DFT results

NbTeBr₃ in P2/c
functional: r2SCAN+D3(BJ)
lattice parameter a: 6.668 Å
b lattice parameter: 7.177 Å
lattice parameter c: 12.61 Å

LaAlGe in P63/mmc, Hf substituting for La (site 1 of 2), 1 in 12
functional: PBEsol
substitution energy: 2.03 eV